DFT results

Within GGA-PBEsol, the band of the O-H stretch of OH bonded to Hf and Si (one mode per cell) at the reacting site after the step O-H* + HfCp(NMe2)3 → O-Hf(NMe2)3* + CpH on α-cristobalite SiO2(101) surface with 4.9 single silanol groups per nm² (cell covering 1.6 square nanometres) (remark: not checked against measurements; the product may have lower forms; rough, from few k-points) is found to have an IR band intensity per simulation cell (sum over both field directions parallel to the surface) of 170 km/mol.